Computed values

PBEsol run on CsCl-type AlRh, Pt atom occupying a Rh lattice site, Pt doping level: 25% finished: lattice parameter along the a axis = 2.996 angstrom, ⟨d⟩ from the doped site to its 8 NNs = 2.595 angstrom, change in cell volume per atom = 2.411 %
PBE run on NaHF2 [I4/mcm], neutral native H interstitial, 32-atom simulation cell, with respect to the elemental phases finished: formation energy = 4.15 eV
PET-MAD-S 1.6 (machine-learned potential) run on In2S3 [R-3c], (0001)-oriented surface, 8.9 Å slab finished: specific surface energy = 0.12 J/m2
PBE run on HfZr4C2N3 [Cm] finished: DOS within ~0.4 eV of EF = 0.260 states/eV per atom
HSE06@PBE run on Ga2AlAs3 [P3m1], (11-20)-oriented surface, 8.1 Å slab finished: CBM depth below vacuum = 3.76 eV
LAK run on RbYS2 [R-3m], (11-20)-oriented surface, 4.1 Å slab finished: calculated smallest valence-to-conduction band gap at the same k-point = 3.429 eV
PBE run on GaScO3 [C2/m] finished: lattice parameter along the a axis = 12.96 angstrom, cell parameter along the b axis = 3.194 angstrom, c-axis lattice parameter = 6.005 angstrom, density = 4.453 g/cc, average nearest-neighbour interatomic distance = 1.908 angstrom, conventional unit cell angle β = 102.4 deg
r²SCAN run on β1-Cu3Al [Fm-3m], (1 1 0)-oriented surface, 4.1 Å slab finished: DOS within ~0.2 eV of EF = 0.410 states/eV per atom
PBEsol run on Pd2Si [P31m], Zn atom occupying a Pd lattice site (4-fold site), substitution level 1/18 finished: lattice parameter along the a axis = 6.521 angstrom, c-axis lattice parameter = 3.393 angstrom, ⟨d⟩ from the doped site to its 4 NNs = 2.545 angstrom, change in cell volume per atom = 0.128 %
PBEsol run on SnSi3CGe3 [Cm], (010) surface, 11.4 Å film finished: work function Φ = 4.35 eV
HSE06@PBE run on ordered In0.5Ga0.5P0.5As0.5 [Cm], (0 1 0)-oriented surface, 10.3 Å slab finished: CBM depth below vacuum = 3.81 eV
r2SCAN+D3(BJ) run on ZrCl3 [P6_3/mcm] finished: lattice parameter along the a axis = 6.344 angstrom, c-axis lattice parameter = 6.010 angstrom; vs measured: a = 6.36 Å (β-TiCl3 type, X-ray diffraction)
PBEsol run on ordered Ga0.5Al0.5N [R3m], (11-20)-oriented surface, 9.4 Å slab finished: valence band maximum below the vacuum level = 5.74 eV
PBE0@PBE run on GeS2 [P4_2/nmc] finished: calculated widest band gap in the vicinity of the Fermi level = 2.873 eV, calculated energy of the lowest unoccupied state relative to the highest occupied state = 2.873 eV; vs measured: GeS2 (phase not stated): band gap = 3.4 eV
r²SCAN run on WZ InP, (11-20)-oriented surface, 8.3 Å slab finished: valence band maximum below the vacuum level = 5.61 eV; vs measured: InP (F-43m): ionisation energy = 5.75 eV
r²SCAN run on gray antimony (Sb), neutral B in an interstitial position, supercell of 32 atoms finished: DOS within ~0.4 eV of EF = 0.332 states/eV per atom